{"compound": "H-modified Cu(111) (9.1 H nm⁻² added to the bare surface)", "system": "recoil ejection of CuH from the surface, CuH incl. shared ligands, outward surface-normal recoil of 5.359 eV (one trajectory), 9 Cu-Cu, 1 Cu-H, 2 H-Cu surface bonds, Cu 0.93 Å below the top atom, 0.66 nm² cell, 0 K, fragment: kicked atoms plus attached ligands, detached ones removed", "method": "r2SCAN molecular dynamics", "rise of the departing fragment at 136.15 fs [angstrom]": 3.51, "rise of the departing fragment at 188.49 fs [angstrom]": 4.00}
{"compound": "HfO2", "space_group": "No. 29", "system": "N_O center, charge +1, at a 3-fold site of O, C1 symmetry, local vibrational mode: the only one", "method": "HSE06 at r2SCAN's lattice", "remark": "its lab check passed, but had no case like this; may lie within the host's longitudinal optical band", "harmonic vibrational frequency [1/cm]": 854}
{"compound": "Bi adatom on free-standing 1L 1H-MoTe2 with one top-face Te atom exchanged for O", "method": "HSE06+rVV10 on r2SCAN+rVV10 geometries", "remark": "not checked against measurements; assumes that the spin changes freely", "ΔE‡ for downward passage through the sheet, relative to the landing site on the upper face [eV]": 2.68, "activation energy for passing through the sheet from below, starting from the landing site [eV]": 2.46}
{"compound": "the reaction WO2Cl2* → WO2Cl* + Cl* on Si-terminated tetragonal WSi2(112) precovered with 4.0 N(CH3)2 per nm²", "system": "1.24 nm² cell", "method": "harmonic transition-state theory on RPBE//rev-vdW-DF2", "remark": "the saddle has no imaginary mode on a rigid slab; the surface itself rearranges; the layer rearranges into a higher form than its reference, and a lower one may exist; any barrier to entering the layer is left out; may be too fast, as any rise to the separated fragments isn't counted", "log10(reaction probability per collision from the gas) at 300 °C, site blocking by the layer ignored": -24.1}
{"compound": "amorphous indium gallium zinc oxide with an atomic ratio of In:Ga:Zn = 3:1:1", "system": "O atom (bonded to 2 In and 1 Ga at 1.80 to 2.09 Å), non-defective cell, melt-quench realization 5", "method": "LAK on r2SCAN geometries", "remark": "such values missed their lab check; a learned potential made the glass", "¹⁷O quadrupole coupling C_Q (eQV_zz/h) [MHz]": 4.14}
{"compound": "cubic Y2O3", "space_group": "No. 206", "system": "nearest-neighbor V_O–Ca_Y pair, charge 0, spin 1/2, on the Y site with 6 O at a mean 2.28 Å, about C1 symmetry, nucleus: O with 4 Y at 2.23 to 2.30 Å, 2.23 Å from the atom with the most spin", "method": "DD-PBE0 on HSE06 geometries", "¹⁷O A_iso [MHz]": -8.02, "uniaxial hyperfine constant b of the oxygen-17 nucleus (A∥ = a + 2b) [MHz]": -1.61, "¹⁷O nuclear quadrupole coupling e²Qq/h [MHz]": -0.82, "N↑ − N↓ in the atom's Voronoi cell [electrons]": 0.010}
{"compound": "hydroxylated (-111) face of monoclinic-phase ZrO2 bearing 4.5 bridging OH groups per square nanometer", "system": "F atom (bonded to Si, and to Zr of the surface; one of 2 alike) of intact adsorbed SiF4, surface coverage 0.75 nm⁻²", "method": "r2SCAN ΔSCF on r2SCAN+rVV10 geometries", "remark": "not checked against measurements; a bond of the surface opens", "F 1s core-level shift (CLS) from the line of F bound to Si in gas-phase SiF4 [eV]": -4.41, "F 1s CLS in the initial-state approximation, relative to F bonded to Si in isolated SiF4 molecules [eV]": -2.13, "core-hole screening part of the F 1s CLS relative to F bonded to Si in an isolated SiF4 molecule [eV]": -2.28}
{"compound": "gas-phase ion-pair formation e⁻ + Fe(chd)(CO)3 → Fe(chd)(CO)2⁻ + CO⁺ + e⁻", "system": "chd: 1,3-cyclohexadiene", "method": "r2SCAN-D4//ωB97X-D3(BJ)", "remark": "not checked against measurements; the double hybrid and the other functionals disagree", "Eth (thermochemical, 0 K) [eV]": 14.24}